DFT results

At the r²SCAN level, Ti in P63/mmc, hexagonal (under (0001)[1-100] shear, all other stress components relaxed) (remark: not checked against measurements; in r2SCAN the structure is unstable, or nearly so, even before it's strained; sensitive to the electronic smearing; earlier instabilities weren't tested) shows a critical engineering shear strain at the stress peak of 19.2 %.

At the RPBE level, RuAl in Pm-3m, cubic (under (112)[-1-11] shear, all other stress components relaxed) (remark: not checked against measurements; in r2SCAN an instability sets in before the peak) shows a critical engineering shear strain at the stress peak of 22.5 %.